First-principles data

[PBEsol] GaAl2B2N5 (space group Cm, #8), uniaxially strained by +2% along [001]: strain-induced change in total energy = 3.594 meV atom⁻¹, applied uniaxial stress (σ > 0 for tension) = 6.920 GPa
[PET-OMAD-S (machine-learned potential)] TaNb4C5 (space group C2/m, #12), uniaxial ε_[010] = +3%, ε_⊥ = 0: strain-induced change in total energy = 13.03 meV atom⁻¹, applied uniaxial stress (σ > 0 for tension) = 12.53 GPa
[PBE] Co3O4 (space group Fd-3m, #227), uniaxially strained by +1.5% along [001] (remark: doubtful): strain-induced change in total energy = 0.491 meV atom⁻¹, applied uniaxial stress (σ > 0 for tension) = 1.409 GPa
[PBE] epsilon-CoSi, uniaxially strained by -1% along [001]: strain-induced change in total energy = 1.026 meV atom⁻¹, applied uniaxial stress (σ > 0 for tension) = -2.990 GPa